Al5NAs2PSb [No. 8] by LAK (remark: doubtful: it includes the strain energy of another functional's geometry) -> Al5NAs3Sb–Al5NP3Sb mixing energy (Cm endmembers as reference) -1.749 meV/atom
ordered Ta0.5Nb1.5Ni [No. 38] by HSE06 -> average volume per atom 15.3 Å3/atom
Be2Cd2S3Se [No. 25] by r²SCAN -> static ε_r 9.2
InAlAc2Te4 [No. 6] by r²SCAN -> static ε_r 31.0
Bi2Mg2RbCs [No. 99] by MACE-MPA-0 (machine-learned potential) -> lowest optical phonon frequency at Γ (imaginary shown as negative) 48.73 1/cm
GePTe3 [No. 148], -3% biaxial strain in the (0001) plane by vdW-DF3-opt2 -> lowest optical phonon frequency at Γ (imaginary shown as negative) 52.98 1/cm
RbCs3N6I2 [No. 75] by rMS-RPBEl -> average volume per atom 34.9 Å3/atom
AlIrRuTa [No. 47] by HSE06 (remark: doubtful: it includes the strain energy of another functional's geometry) -> formation enthalpy -0.83 eV atom⁻¹
KSbO2 [No. 15] by PBEsol (remark: without LO-TO splitting) -> maximum zone-center phonon frequency (no LO-TO splitting) 594 1/cm
Sr2CuO4 [I4/mmm], at 16 GPa by PET-MAD-S 1.6 (machine-learned potential) -> lowest optical phonon frequency at Γ (imaginary shown as negative) 151.6 1/cm
AlInCu2S4 [No. 121], -1.5% uniaxial strain along [001] by HISS -> average volume per atom 19.7 Å3/atom
Li4HF3 [No. 221] by PBEsol+D3(BJ) (remark: doubtful: it includes the strain energy of another functional's geometry) -> formation enthalpy -2.40 eV atom⁻¹